formula	space group	method	G-modulus [GPa]	Young's modulus of elasticity [GPa]	Poisson's ratio (μ)	mass per unit volume [g cm⁻³]	inverse volume compressibility [GPa]	Ranganathan–Ostoja-Starzewski anisotropy index	expt.
Zr4NbRu5	P4/mmm, #123	r2SCAN	81.4	215	0.32	9.43	202	0.22	-
BaAu6Ge2	P4/mmm, #123	r2SCAN	23.7	64.8	0.37	13.1	79.9	1.7	-
Ca2MgGa3Al4	P-4m2	r2SCAN	37.4	92.7	0.24	3.39	58.4	0.28	-
silver aluminium selenide	P-4m2, #115	r2SCAN+rVV10	16.7	45.9	0.38	5.01	62.4	1.2	AgAlSe2 (chalcopyrite, I-42d): density = 5.07 g/cm³ (X-ray)